Calculations on ordered Sn0.5Ge0.5O2 [P-3m1] with GW (G₀W₀@PBE) yield a computed electronic band gap of 2.74 eV.
With PW91+U, we obtain for CdCu3O4 [Pm] a computed electronic band gap of 0.00 eV.